DFT results

Task: estimate the r2SCAN meta-GGA result for an O atom (bonded to 3 Ga; 2.80 Å from the defect) at an O vacancy with one H 2.1 Å away (charge -1; as H on metal; the missing O was bonded to 3 Ga; the metals nearest to the vacant site are Ga at 1.5 Å, Ga at 1.7 Å, Ga at 2.5 Å, Ga at 3.5 Å and Zn at 3.5 Å) in amorphous oxide of Ga and Zn in the atomic ratio 5:1 (remark: not checked against measurements; a learned potential made the glass; metals trap two of the electrons; without the cell's charged background, about 0.2 eV higher per unit of positive charge; with the core hole its sign may differ).
Answer: initial-state O 1s binding-energy shift (relative to its element's mean in the defect-free film) -0.10 eV and initial-state O 1s binding-energy shift (relative to the same atom without the defect) 0.02 eV

Task: estimate the r2SCAN meta-GGA result for an O atom (neighbours In at 2.07 Å (which has 5 O), In at 2.14 Å (5 O), In at 2.17 Å (6 O), In at 2.64 Å (6 O); 2.57 Å from the defect) at an O vacancy with one H 2.8 Å away (charge -1; as H on metal; the missing O was bonded to 3 In; the metals nearest to the vacant site are In at 1.5 Å, In at 1.9 Å, In at 2.3 Å, In at 2.8 Å and In at 3.4 Å) in amorphous In-Zn oxide (In:Zn = 5:1) (remark: not checked against measurements; a learned potential made the glass; metals trap two of the electrons, and in HSE06 such forms are almost never as stable as charge +1; without the cell's charged background, about 0.2 eV higher per unit of positive charge; with the core hole its sign may differ).
Answer: initial-state O 1s binding-energy shift (relative to its element's mean in the defect-free film) -0.26 eV and initial-state O 1s binding-energy shift (relative to the same atom without the defect) -0.53 eV

Q: What does r2SCAN meta-GGA give for an O atom (bonded to 2 Ga and 1 Zn; to 3 Ga and 1 Zn without the defect; 2.20 Å from the defect) at an O vacancy (charge 0; the missing O was bonded to 3 Ga; nearest metals Ga at 1.3 Å, Ga at 1.8 Å, Ga at 2.9 Å, Zn at 3.4 Å and Ga at 3.5 Å) in amorphous oxide of Ga and Zn in the atomic ratio 2:1 (remark: not checked against measurements; a learned potential made the glass; includes a lasting rearrangement of the glass; with the core hole its sign may differ)?
A: The initial-state O 1s binding-energy shift (relative to its element's mean in the defect-free film) is 0.27 eV and the initial-state O 1s binding-energy shift (relative to the same atom without the defect) is 0.25 eV.

Q: What does r2SCAN meta-GGA give for an O atom (bonded to 3 In and 1 Ga; 3.97 Å from the defect) at an O vacancy holding two H (charge 0; as two H on metals; the missing O was bonded to 2 In and 1 Ga; nearest metals Ga at 1.9 Å, In at 2.0 Å, In at 2.1 Å, In at 3.4 Å and In at 3.8 Å) in amorphous In-Ga oxide (In:Ga = 2:1) (remark: not checked against measurements; a learned potential made the glass; the structure isn't a minimum in HSE06; includes a lasting rearrangement of the glass; with the core hole its sign may differ)?
A: The initial-state O 1s binding-energy shift (relative to its element's mean in the defect-free film) is 0.31 eV and the initial-state O 1s binding-energy shift (relative to the same atom without the defect) is 0.11 eV.

Q: What does r2SCAN meta-GGA give for an O atom (bonded to 1 In and 2 Zn; 2.82 Å from the defect) at an O vacancy with one H 3.1 Å away (charge -1; as H on metal; the missing O was bonded to 1 In, 1 Ga and 2 Zn; the metals nearest to the vacant site are In at 1.7 Å, In at 2.1 Å, Zn at 2.2 Å, Ga at 2.7 Å and Zn at 3.2 Å) in a-InGaZnO (In:Ga:Zn = 1:1:2) (remark: not checked against measurements; a learned potential made the glass; metals trap two of the electrons, and in HSE06 such forms are almost never as stable as charge +1; includes a lasting rearrangement of the glass; without the cell's charged background, about 0.2 eV higher per unit of positive charge; with the core hole its sign may differ)?
A: The initial-state O 1s binding-energy shift (relative to its element's mean in the defect-free film) is -0.01 eV and the initial-state O 1s binding-energy shift (relative to the same atom without the defect) is 0.11 eV.

Q: What does r2SCAN meta-GGA give for an O atom (bonded to 1 Ga and 3 Zn; 3.02 Å from the defect) at an O vacancy (charge 0; the missing O was bonded to 1 Ga and 2 Zn; nearest metals Zn at 1.3 Å, Ga at 1.6 Å, Zn at 1.7 Å, Zn at 3.4 Å and Ga at 3.5 Å) in amorphous oxide of Ga and Zn in the atomic ratio 1:2 (remark: not checked against measurements; a learned potential made the glass; with the core hole its sign may differ)?
A: The initial-state O 1s binding-energy shift (relative to its element's mean in the defect-free film) is 0.40 eV and the initial-state O 1s binding-energy shift (relative to the same atom without the defect) is 0.01 eV.

Task: estimate the r2SCAN meta-GGA result for an O atom (bonded to 1 In and 2 Ga; 3.90 Å from the defect) at an O vacancy (charge 0; the missing O was bonded to 3 In; nearest metals In at 1.8 Å, In at 2.0 Å, In at 2.5 Å, Zn at 3.4 Å and Ga at 3.5 Å) in a-InGaZnO (In:Ga:Zn = 2:3:1) (remark: not checked against measurements; a learned potential made the glass; with the core hole its sign may differ).
Answer: initial-state O 1s binding-energy shift (relative to its element's mean in the defect-free film) -0.29 eV and initial-state O 1s binding-energy shift (relative to the same atom without the defect) -0.02 eV

Q: What does r2SCAN meta-GGA give for an O atom (bonded to 2 In and 2 Ga; 3.25 Å from the defect) at interstitial H (charge +1; as a hydroxyl; nearest metals Ga at 2.3 Å, Ga at 2.5 Å, In at 2.7 Å, In at 2.8 Å and Ga at 3.3 Å) in amorphous oxide of In and Ga in the atomic ratio 1:1 (remark: not checked against measurements; a learned potential made the glass; includes a lasting rearrangement of the glass; without the cell's charged background, about 0.2 eV higher per unit of positive charge; with the core hole its sign may differ)?
A: The initial-state O 1s binding-energy shift (relative to its element's mean in the defect-free film) is 0.20 eV and the initial-state O 1s binding-energy shift (relative to the same atom without the defect) is -0.11 eV.